Formula; Symmetry; System; Method; Remark; Surface energy per unit area [J m-2]
MoTc4BeSi2; I4/mcm; (112) surface; r²SCAN; -; 2.54
half-Heusler YPdBi; -; (210) face; r²SCAN; -; 1.15
TlGeTe2; I4/mcm; (111) surface; r2SCAN+rVV10; -; 0.34
Bi2FeGaO6; P1, no. 1; (100) face; r2SCAN+U; -; 0.70
HfPdGe; F-43m, no. 216; (331) face; r²SCAN; may be polar; 2.11
Os4AlSi3; R3; (0001) surface; r²SCAN; -; 2.37
Cs2Te3; Cmc2_1, no. 36; (010) face; r2SCAN+rVV10; -; 0.25
Rb6ZnTl6Sn6; R-3, no. 148; (10-11) face; r²SCAN; -; 0.18